Simulation summary

Crystal	Symmetry	Method	Remark	Mixing energy relative to PtNiCu₂ and PtNiRu₂ in the P4/mmm structure [meV per atom]
PtNiCuRu	Pmmm	HSEsol	doubtful: the cell and its end members may not have kept one structure	182.7